Within r2SCAN, a Be_In center in c-In₂O₃ (charge -1, C1 symmetry, further mode above the host's phonon bands: the only one, largest on an O with 3 In as neighbours) is found to have a harmonic frequency ω of 679 cm-1.

A surface O atom (bonded to 3 Zn; 2.7 Å below the adsorbate-free surface's top heavy atom) beside intact adsorbed EtSH on fluorinated wurtzite ZnO(10-10), with 11.9 F per nm² (coverage 0.75 per nm²) was studied in r²SCAN ΔSCF on r²SCAN+rVV10 geometries (remark: its lab check passed, but had no case like this; the surface is metastable, as it has a lower form; a bond of the surface opens), where its O 1s binding energy (referenced to the vacuum level of the adsorbate-free surface, calibrated to one measured line) equals 536.55 eV, its binding energy offset of the oxygen 1s photoemission peak from the substrate's own peak equals -0.62 eV, its initial-state contribution to the O 1s core-level shift relative to the substrate peak equals -0.86 eV and its final-state contribution to the O 1s core-level shift relative to the substrate peak equals 0.24 eV.